| compound | symmetry | system | functional | remark | result |
|---|---|---|---|---|---|
| niobium trialuminide | No. 139 | D022 structure, shear on the (001) plane in the [110] direction, remaining stresses relaxed to zero | r2SCAN meta-GGA | - | lowest phonon frequency on a small supercell's q-grid at shear strain γ = 14% (zone-center acoustic modes omitted, negative for an unstable mode) 3.40 THz; lowest phonon frequency on a small supercell's q-grid at shear strain γ = 17.5% (zone-center acoustic modes omitted, negative for an unstable mode) 2.33 THz |
| platinum dialuminide | No. 225 | fluorite-type structure, at 8 GPa hydrostatic pressure, shear on (001) along [110] with other stresses relaxed, stress and strain relative to the pressurized state | r2SCAN meta-GGA | - | lowest phonon frequency on a small supercell's q-grid at shear strain γ = 7% (zone-center acoustic modes omitted, negative for an unstable mode) 1.09 THz |
| AlAs | F-43m | under a constant hydrostatic pressure of 4 GPa, in tension along [100], other stresses relaxed, stress and strain counted from the hydrostatic state | r2SCAN meta-GGA | past the first instability in r2SCAN | lowest phonon frequency at 27.5% tensile strain (small-supercell wavevectors, translational modes excluded, negative if imaginary) 1.59 THz; lowest phonon frequency at 30% tensile strain (small-supercell wavevectors, translational modes excluded, negative if imaginary) 1.39 THz |
| tantalum trialuminide | No. 139 | D0_22, constant P = −2 GPa, tension ∥ [100], other stress components relaxed, stress and strain relative to the hydrostatic reference | r2SCAN meta-GGA | past the first instability in r2SCAN | lowest phonon frequency at 13.8% tensile strain (small-supercell wavevectors, translational modes excluded, negative if imaginary) -0.68 THz |
| AuSn | No. 194 | NiAs structure, sheared on the (0001) plane in the [2-1-10] direction, all other stresses zero | r2SCAN meta-GGA | past the first instability in r2SCAN | lowest phonon frequency on a small supercell's q-grid at shear strain γ = 17.5% (zone-center acoustic modes omitted, negative for an unstable mode) -0.34 THz; lowest phonon frequency on a small supercell's q-grid at shear strain γ = 21% (zone-center acoustic modes omitted, negative for an unstable mode) -0.92 THz |
| palladium | No. 225 | under uniaxial tension along [100], all other stress components relaxed | r2SCAN meta-GGA | a lower, probably false magnetic state was set aside; past the first instability in r2SCAN | lowest phonon frequency at 7.5% tensile strain (small-supercell wavevectors, translational modes excluded, negative if imaginary) 2.20 THz; lowest phonon frequency at 10% tensile strain (small-supercell wavevectors, translational modes excluded, negative if imaginary) 1.96 THz; lowest phonon frequency at 12.5% tensile strain (small-supercell wavevectors, translational modes excluded, negative if imaginary) 1.66 THz; lowest phonon frequency at 20% tensile strain (small-supercell wavevectors, translational modes excluded, negative if imaginary) -0.93 THz; lowest phonon frequency at 30% tensile strain (small-supercell wavevectors, translational modes excluded, negative if imaginary) -3.11 THz |
| Ag3Sn | No. 59 | D0a, axes ordered b < c < a, [100] tension with all other stress components relaxed to zero | r2SCAN meta-GGA | - | lowest phonon frequency at 8.8% tensile strain (small-supercell wavevectors, translational modes excluded, negative if imaginary) 0.98 THz |
| iridium oxide | No. 136 | rutile-type structure, shear on (110) along [001], other stresses relaxed | r2SCAN meta-GGA | past the first instability in r2SCAN | lowest phonon frequency on a small supercell's q-grid at shear strain γ = 31.5% (zone-center acoustic modes omitted, negative for an unstable mode) 1.58 THz |
| tin | No. 141 | β-tin type, [001] shear on (110), remaining stresses relaxed to zero | r2SCAN meta-GGA | past the first instability in r2SCAN | lowest phonon frequency on a small supercell's q-grid at shear strain γ = 10.5% (zone-center acoustic modes omitted, negative for an unstable mode) 0.52 THz |
| gallium antimonide | No. 216 | constant hydrostatic P = −2 GPa, tension ∥ [111], other σij relaxed, σ and ε referenced to the state under P alone | r2SCAN meta-GGA | - | lowest phonon frequency at 12.5% tensile strain (small-supercell wavevectors, translational modes excluded, negative if imaginary) 1.66 THz |
| zinc oxide | No. 186 | wurtzite, [0001] tension at a fixed hydrostatic pressure of 8 GPa, other stress components relaxed, stress and strain relative to the hydrostatic state | r2SCAN meta-GGA | - | lowest phonon frequency at 22.5% tensile strain (small-supercell wavevectors, translational modes excluded, negative if imaginary) 2.06 THz |